When Pd at the (20-21)[1-210] symmetric tilt grain boundary in hcp Ru (one solute atom per 0.72 nm²) is calculated with r2SCAN meta-GGA (remark: only its sign was checked against measurements; the host has moments that may be an artifact), the Rice-Wang change in the work of separation per solute atom (negative if embrittling) (solute left where the cleavage finds it) is -0.52 eV and the change in the work of separation per area (solute left where the cleavage finds it) is -0.12 J/m².